{"compound": "near-interface Si dangling bond with three C back-bonds at nitrided SiO2 on polar-face 4H-SiC", "system": "0.7 Å into the 4H-SiC from interface 1, the Si face, (0001), of 4H-SiC against nitrided SiO2, total charge +1, reaction: Si-H → bare Si + H in a nearby bond", "method": "HISS", "remark": "one path at one site in one model; the same calculation in HSE06 missed its lab check", "energy of the transition state relative to the neutral passivated site alone and a hole at the valence edge of 4H-SiC [eV]": 2.24, "energy of the final state relative to the neutral passivated site alone and a hole at the valence edge of 4H-SiC [eV]": 2.18}